DFT results

PBEsol ΔSCF on r²SCAN+rVV10 geometries predicts that a surface Co atom (bonded to 7 Si, and to C of the adsorbate; 0.2 Å below the adsorbate-free surface's top heavy atom) beside intact adsorbed Mo(CO)6 on bare CoSi2(111) slab whose topmost trilayer is Si–Co–Si (θ = 0.91 nm⁻²) (remark: its lab check passed, but had no case like this; its calibration, in a metal, may not carry over; at best metastable, as a reacted form is lower) has a Co 2p3/2 binding energy (referenced to the Fermi level, calibrated to one measured line) of 779.00 eV.